Simulation summary

We ran DFT (r2SCAN) on Y5TiN4 in C2/m, No. 12 and found that its elongation of the equilibrium crystal shape is 1.02, its flatness of the Wulff polyhedron is 1.064, its percentage of total facet area from the dominant form in the equilibrium morphology is 55 %, its ⟨γ⟩_Wulff is 0.80 J/m², its formation energy of a 5 nm nanoparticle is -1.273 eV/atom and its ECS sphericity is 0.83.

When KAg2PS4 in I-42m is calculated with r2SCAN+rVV10, the elongation of the equilibrium crystal shape is 1, the flatness of the Wulff polyhedron is 1.021, the percentage of total facet area from the dominant form in the equilibrium morphology is 47 %, the ⟨γ⟩_Wulff is 0.37 J/m², the formation energy of a 5 nm nanoparticle is -0.525 eV/atom and the ECS sphericity is 0.90.

We ran r2SCAN+rVV10 on Li3BaAg in P21/m, No. 11 and found that its elongation of the equilibrium crystal shape is 1.11, its flatness of the Wulff polyhedron is 1.14, its percentage of total facet area from the dominant form in the equilibrium morphology is 27 %, its ⟨γ⟩_Wulff is 0.46 J/m², its formation energy of a 5 nm nanoparticle is 0.054 eV/atom and its ECS sphericity is 0.93.

We ran DFT (r2SCAN) on Ni21B6Sb2 in Fm-3m and found that its elongation of the equilibrium crystal shape is 1, its flatness of the Wulff polyhedron is 1, its ⟨γ⟩_Wulff is 2.03 J/m², its formation energy of a 5 nm nanoparticle is -0.082 eV/atom and its ECS sphericity is 0.94.

When MgSb2 in Immm, No. 71 is calculated with r2SCAN+rVV10, the elongation of the equilibrium crystal shape is 1.11, the flatness of the Wulff polyhedron is 1.067, the percentage of total facet area from the dominant form in the equilibrium morphology is 38 %, the ⟨γ⟩_Wulff is 0.44 J/m² and the formation energy of a 5 nm nanoparticle is -0.041 eV/atom.

We ran r2SCAN+rVV10 on Ca3InSn3 in C2/m, No. 12 and found that its elongation of the equilibrium crystal shape is 1.21, its flatness of the Wulff polyhedron is 1.104, its percentage of total facet area from the dominant form in the equilibrium morphology is 24 %, its ⟨γ⟩_Wulff is 0.66 J/m², its formation energy of a 5 nm nanoparticle is -0.502 eV/atom and its ECS sphericity is 0.93.

We ran r2SCAN+rVV10 on Ge2Te2Se in Cmc21, No. 36 and found that its elongation of the equilibrium crystal shape is 1.04, its flatness of the Wulff polyhedron is 1.12, its percentage of total facet area from the dominant form in the equilibrium morphology is 25 %, its ⟨γ⟩_Wulff is 0.321 J/m², its formation energy of a 5 nm nanoparticle is 0.016 eV/atom and its ECS sphericity is 0.92.

When monoclinic SrNb2O6 is calculated with DFT (r2SCAN), the elongation of the equilibrium crystal shape is 1.11, the flatness of the Wulff polyhedron is 1.01, the percentage of total facet area from the dominant form in the equilibrium morphology is 45 %, the ⟨γ⟩_Wulff is 0.944 J/m², the formation energy of a 5 nm nanoparticle is -3.029 eV/atom and the ECS sphericity is 0.92.